Computed values

AlY intermetallic [Pm3̄m] by SevenNet-l3i5 (machine-learned potential) → mean atomic volume 23 Å³ per atom
TiCo₂Pt intermetallic [P4/mmm] by HSE06 hybrid DFT → bulk modulus B 252 GPa
Ca₂ZnNAs [P4/mmm] by PET-OMAD-S (machine-learned potential) → C44 57.94 GPa, Poisson's ratio (Hill) 0.213
lanthanum scandium platinum silicide (La₂ScPt₃Si₄) [P4̄m2] by HSE12 → electronic DOS in a window of about ±0.4 eV centered on the Fermi energy 0.302 states/eV per atom
Cs5Br3I2 [C2/m], Se substituting for I, 1 in 6 by MS-PBEl → M_tot per cell 0.999 μ_B, largest atomic spin magnetic moment 0.512 μ_B
rubidium hexachlorotellurate [I4/m], Sb_Te, substitution level 1/4 by DFT (PBEsol) → M_tot per cell 1 μ_B, largest atomic spin magnetic moment 0.208 μ_B
KNaCdSnS₄ [C2] by DFT (PBEsol) (remark: doubtful: it relaxed to a cell whose proportions differ from the given one's by over 8%) → 50th-percentile optical transition energy 5.569 eV
hafnium zirconium vanadium nitride (HfZr₃VN₅) [I4mm], (110) face, t_film = 9.0 Å by r2SCAN meta-GGA (remark: not the ground state) → electronic DOS in a window of about ±0.2 eV centered on the Fermi energy 0.255 states/eV per atom, spin polarisation of the electronic states near the Fermi level 1.15 %, largest atomic spin magnetic moment 2.043 μ_B
ordered Mg₀.₇₅Zn₀.₂₅O [C2/m], Al_Mg (site 3 of 3), substitution level 1/12 by r2SCAN meta-GGA → a-axis lattice constant 18.06 Å, unit-cell edge length b 3.477 Å, c 6.001 Å, average of the 5 shortest interatomic distances from the doping site 1.898 Å, relative change in mean atomic volume 0.406 %
TiNi₄Cu₃ intermetallic [I4/mmm], (100) face, t_film = 5.5 Å by HSE06 hybrid DFT (remark: doubtful: it includes the strain energy of another functional's geometry) → γ_surf 2.0 J/m^2
YNi₄In intermetallic [F4̄3m], Fe_Ni, substitution level 1/16 by HSE06 hybrid DFT → electronic DOS in a window of about ±0.4 eV centered on the Fermi energy 0.400 states/eV per atom, spin polarisation of the electronic states near the Fermi level -2.03 %, largest atomic spin magnetic moment 3.326 μ_B
RbAu2PSe4 [I222] by HSE06 hybrid DFT → a-axis lattice constant 6.437 Å, unit-cell edge length b 8.527 Å, c 9.014 Å, crystal density 5.546 g/cm^3, average distance from each atom to its closest neighbor 2.464 Å, shortest interatomic contact 2.233 Å